## bare Ru(0001) surface, surface Ru atom (bonded to 9 Ru, and to C of the adsorbate; 0.1 Å above the adsorbate-free surface's top heavy atom) beside reacted COS (split into CO (on Ru) and S (on Ru)), adsorbed at a surface density of 0.99 × 10¹⁴ per cm²
RPBE ΔSCF on r²SCAN+rVV10 geometries results
remark: its lab check passed, but had no case like this; other products may be lower
core-level Ru 3d5/2 binding energy (from the Fermi level, calibrated to one measured line): 279.92 eV
core-level Ru 3d5/2 binding-energy shift (relative to the substrate's own line): -0.07 eV

## hydroxylated monoclinic ZrO2(-111) with 4.5 bridging OH nm⁻², reaction Ru(tmm)(CO)3 → Ru(tmm)(CO)2* + CO (Ru(tmm)(CO)3 = tricarbonyl(trimethylenemethane)ruthenium) at a full inhibitor layer of butanethiol (bound by BuSH + OH* → C4H9S* + H2O; 3.0 per nm²), less one molecule per cell,, 1.33 nm² supercell, gas pressure 10 Pa
transition-state theory on rev-vdW-DF2//r²SCAN+rVV10 results
remark: not checked against measurements; from a constrained structure, not a true saddle; other bonds change too; the constraint may raise the top; with estimated vibrations
log10 of the net rate per site in s⁻¹, ignoring competing reactions (150 °C): -16.1
log10 of the net rate per site in s⁻¹, ignoring competing reactions (250 °C): -13.2
log10 of the net rate per site in s⁻¹, ignoring competing reactions (350 °C): -11.2

## pristine Mo(110) surface, reaction AlMe2(OiPr) → AlMe(OiPr)* + Me* (dissociative adsorption), surface supercell of 1.12 nm²
r²SCAN+rVV10 results
remark: this method missed its lab check on barriers; a higher saddle may lie on the way; the saddle covers only a later part of the step
activation barrier (from the start of the path): 0.09 eV
transition-state energy (relative to the separated reactants): -2.96 eV
reverse barrier: 0.31 eV

## substitutional Hf on one Si site 0.4 Å below the Si-terminated TaSi2(10-12) surface
r²SCAN+rVV10 on rescaled rev-vdW-DF2 geometries results
remark: the same calculation in rev-vdW-DF2 missed its lab check on pure metals
substitution energy (Hf taken from solid Hf, Si returned to solid Si): 0.89 eV
segregation energy (from the like site 4.2 Å deep, negative if this site is favored): -0.71 eV

## W(CO)6 adsorption complex on hydroxylated m-HfO2(-111) (2.3 terminal OH/nm², 2.3 bridging OH/nm², 2.3 H2O/nm²), molecularly adsorbed at 0.76 per nm²
r²SCAN+rVV10 results
deformation energy of the surface: 0.06 eV
deformation energy of the adsorbate: 0.03 eV
interaction energy of the deformed adsorbate and surface: -0.77 eV
nonlocal dispersion term of the adsorption energy: -0.42 eV

## methylated amorphous SiO2 (a model of SiOCH), with 2.8 Si-CH3 and 1.4 OH per nm², reaction [C7H5O2]* + Ru(EtCp)2 → EtCp* + [C7H5O2]Ru(EtCp) (Ru(EtCp)2 = bis(ethylcyclopentadienyl)ruthenium) at a full inhibitor layer of benzoic acid (bound by PhCOOH + OH* → C7H5O2* + H2O; 0.7 per nm²), 1.45 nm² cell, gas at 10 Pa
transition-state theory on r²SCAN+rVV10 results
remark: not checked against measurements; a higher saddle may lie on the way; from a constrained structure, not a true saddle; one patch of a glass that a learned potential made; the slab may have a lower form; with estimated vibrations
log10 of the net rate per site in s⁻¹, ignoring competing reactions (150 °C): -40.0
log10 of the net rate per site in s⁻¹, ignoring competing reactions (250 °C): -32.6
log10 of the net rate per site in s⁻¹, ignoring competing reactions (350 °C): -27.5

## interstitial H near the interface of amorphous HfO2 on amorphous InGaZn4O7, 0.7 Å into the amorphous HfO2 from interface 2, bonded to 1 O at charge +1, bonded to 1 In + 1 Zn at charge -1
r2SCAN results
remark: one site in one model; one charge is only metastable; its depth differs with its charge; the same calculation in HSE06 missed its lab check
transition level above valence band of amorphous InGaZn4O7 (+1/-1): 2.59 eV

## AlN, H replacing N, defect charge -1, 1 unpaired spin, H shifted off its lattice site, akin to an interstitial-vacancy complex, no phonon scattering by electrons or holes, 1E20 defects/cc, single-mode RTA at 300 K
r²SCAN + T-matrix and Boltzmann transport results
remark: this method missed its lab check on dopants that give free carriers; the defect's scattering is probably a little low; leaves out scattering by the defect's spin or reorientation; the change in the bonds probably reaches beyond the atoms calculated
phonon frequency (below which 50% of the heat is carried): 5.5 THz
phonon mean free path (below which 50% of the heat is carried): 63 nm

## reaction TaOF3(g) + e⁻ → TaF3(g) + O⁻(g)
ωB97M-V//ωB97X-D3(BJ) results
remark: not checked against measurements
thermochemical threshold energy at 0 K: 6.30 eV

## gas-phase dissociation ZrCl2(OMe) → ZrCl(OMe) + Cl
ωB97M-V//ωB97X-D3(BJ) results
remark: not checked against measurements; a ground state's spin is unsure
bond dissociation energy at 0 K: 5.42 eV

## nitrogen vacancy near the interface of (0001)-oriented GaN with Al2O3, interface 1: Ga-polar GaN(0001) against Al2O3, site 1.5 Å into GaN with 4 Ga neighbours
HISS results
remark: one site in one model; the defect moves or rebonds away from this site; includes a wider rearrangement of the stack; not converged with the cell's size; the same calculation in HSE06 missed its lab check
effective correlation energy U (charge +2): -1.35 eV

## Ti(HCl)(NH)Cl* fragmentation step giving Ti(NH)Cl* + HCl* on a TiN(100) slab with an N/Ti mixed termination
harmonic transition-state theory on rev-vdW-DF2 results
remark: this method missed its lab check on barriers; freeing the products takes more than this barrier; a reactant or product has no intact minimum
log10 of the forward rate constant in s⁻¹ (200 °C): 12.0
log10 of the forward rate constant in s⁻¹ (300 °C): 12.1
log10 of the forward rate constant in s⁻¹ (400 °C): 12.2

## dissociative attachment process e + SbCl5 → Cl + SbCl4⁻ in the gas phase
r²SCAN-D4//ωB97X-D3(BJ) results
remark: not checked against measurements
thermochemical threshold energy at 0 K: -2.02 eV

## amorphous-phase InGaZnO4, O atom (bonded to 1 In and 2 Ga; 4.00 Å from the defect) at an O vacancy holding two H (charge 0; as two H on metals; the missing O was bonded to 2 In and 1 Zn; nearest metals In at 2.0 Å, In at 2.4 Å, Zn at 3.2 Å, Ga at 3.3 Å and Ga at 3.6 Å)
r2SCAN results
remark: not checked against measurements; a learned potential made the glass; with the core hole its sign may differ
initial-state O 1s binding-energy shift (relative to its element's mean in the defect-free film): -0.02 eV
initial-state O 1s binding-energy shift (relative to the same atom without the defect): -0.05 eV

## Si2N2O on Si(001), Si atom (bonded to 1 O at 1.68 Å and 3 Si at 2.33 to 2.53 Å; 1.1 Å into the Si from the interface) in a stack
HSE06 results
remark: one small model of the interface
intrinsic-atomic-orbital (IAO) charge of Si (ground state): 0.59 e

## isolated neutral Cr–Y atom pair, lowest electronic state found, interaction energy divided by the bare nuclear Coulomb repulsion
scalar-relativistic r²SCAN results
remark: not checked against measurements
screening function (0.25 Å apart): 0.180
screening function (0.3 Å apart): 0.143
screening function (0.35 Å apart): 0.112
screening function (0.4 Å apart): 0.0882
screening function (0.45 Å apart): 0.0711
screening function (0.5 Å apart): 0.0581

## Si, B interstitial, global-minimum configuration found for each charge state
DD-r²SCAN results
relaxation volume (charge -1, Fermi level at the valence band top): 1.0 Å³
relaxation volume (charge -1, Fermi level at the conduction band bottom): 3.8 Å³
slope of the formation energy with tensile biaxial strain in the (001) plane (charge -1, Fermi level at the valence band top, minimum over orientations): -43 meV/%
slope of the formation energy with tensile biaxial strain in the (001) plane (charge -1, Fermi level at the valence band top, maximum over orientations): 9 meV/%
slope of the formation energy with tensile strain under uniaxial stress along [110] (charge -1, Fermi level at the valence band top, minimum over orientations): -114 meV/%
slope of the formation energy with tensile strain under uniaxial stress along [110] (charge -1, Fermi level at the valence band top, maximum over orientations): 74 meV/%

## the gas-phase ion-pair formation e⁻ + GeCl(OH) → Ge(OH)⁺ + Cl⁻ + e⁻
ωB97M-V//ωB97X-D3(BJ) results
remark: not checked against measurements
thermochemical threshold energy at 0 K: 7.49 eV

## *SiH3SiH2 → *SiH3 + *SiH2 on the Si-terminated (112) facet of tetragonal-phase MoSi2
harmonic transition-state theory on r²SCAN+rVV10//rev-vdW-DF2 results
remark: the same calculation in rev-vdW-DF2 missed its lab check on barriers
log10 of the forward rate constant in s⁻¹ (200 °C): 6.2
log10 of the forward rate constant in s⁻¹ (300 °C): 7.3
log10 of the forward rate constant in s⁻¹ (400 °C): 8.1
log10 of the backward rate constant in s⁻¹ (300 °C, per site at unit coverages): 2.3

## reaction cyclo[C(CH2CH3)(SiH2)CHCHCHCH]* → cyclo[C(CH2CH3)(SiH)CHCHCHCH]* + H* on Ni/Si-terminated NiSi(010) (axes b < a < c)
r²SCAN+rVV10//rev-vdW-DF2 results
remark: not checked against measurements
reaction energy (each species adsorbed separately): -0.33 eV

## Al(CH3CH(CH2)CH3)2F* → Al(CH3CH(CH2)CH3)2* + F* on the Al/Co-terminated CoAl(110) surface
RPBE//rev-vdW-DF2 results
remark: only an estimate, as no saddle converged; the top lies below the separated reactants or products
activation barrier from the adsorbed reactant: 0.50 eV
energy of the transition state relative to the gas-phase reactant: 0.36 eV

## amorphous In-Ga-Zn oxide (In:Ga:Zn = 10:1:1), Ga atom (bonded to 5 O; 3.50 Å from the defect) at interstitial H (charge +1; as a hydroxyl; nearest metals In at 2.5 Å, In at 2.6 Å, In at 2.7 Å, In at 2.9 Å and In at 3.1 Å)
r2SCAN results
remark: such values missed their lab check; a learned potential made the glass; includes a lasting rearrangement of the glass
quadrupole coupling C_Q of ⁷¹Ga: 7.2 MHz
field-gradient asymmetry η: 0.07

## β-Si3N4 (space group P63/m, #176), Re replacing Si
DD-RSH-CAM results
remark: a further charge may be stable; the carriers may be the host's own; a charge may not be stable
lowest stable charge: -5 e

## acetylacetone (enol) adsorbed on bare Ta(110), molecularly adsorbed at 0.81 per nm²
vdW-DF2 results
remark: the same calculation in r2SCAN+rVV10 missed its lab check
adsorption energy (negative if bound): -2.03 eV